{"compound": "a-SiO2 (4.1 OH/nm²)", "system": "reaction [C7H17NO2Si]H* + HfCl4 → [C7H17NO2Si]HfCl3* + HCl at a full inhibitor layer of (3-aminopropyl)triethoxysilane (bound by APTES + H* → SiC7H18NO2* + C2H6O; 1.4 per nm²), slab cell with a surface area of 1.45 nm²", "method": "rev-vdW-DF2//r2SCAN+rVV10", "remark": "not checked against measurements; from a constrained structure, not a true saddle; one patch of a glass that a learned potential made; the products lie above the transition state; the slab has a lower form", "transition-state energy relative to the separated reactants [eV]": 0.34}